Simulation summary

crystal; space group; case; method; density of states within about 0.2 eV of the Fermi level [states/eV per atom]
InPt5P; P4/mmm; lattice fixed to that of Pt5AlP; r2SCAN; 0.150